{"formula": "dehydrated a-SiO2 (strained, exposed Si sites, 1.4 free OH nm⁻²)", "case": "C atom (bonded to H, 2 C and N; one of 2 alike) of intact adsorbed SiH3(NiPr2), coverage 0.69 per nm²", "xc": "HSE06 ΔSCF on r2SCAN+rVV10 geometries", "remark": "not checked against measurements; one small patch, and a learned potential made the glass; the surface is metastable, as it has a lower form; at best metastable, as a reacted form is lower", "core-level C 1s binding-energy shift (relative to C bonded to H, N and 2 C in gaseous SiH3(NiPr2)) [eV]": 0.60}
{"formula": "a-InGaZnO (In:Ga:Zn = 5:1:6)", "case": "O atom (bonded to 1 In, 1 Ga and 1 Zn; 3.81 Å from the defect) at interstitial H (charge -1; as a hydroxyl; nearest metals Zn at 2.4 Å, Zn at 2.5 Å, In at 2.7 Å, Zn at 2.9 Å and Zn at 3.3 Å)", "xc": "r2SCAN", "remark": "not checked against measurements; a learned potential made the glass; it may ionize in a larger cell; metals trap two of the electrons, and in HSE06 such forms are almost never as stable as charge +1; without the cell's charged background, about 0.2 eV higher per unit of positive charge; with the core hole its sign may differ", "initial-state O 1s binding-energy shift (relative to its element's mean in the defect-free film) [eV]": -0.17, "initial-state O 1s binding-energy shift (relative to the same atom without the defect) [eV]": 0.17}